DFT results

crystal & symmetry & system & functional & ionisation energy [eV] \\
\hline
Mg1 S3 Zn2 & Cm & (010) slab, thickness t = 11.5 Å & optB88-vdW & 6.09 \\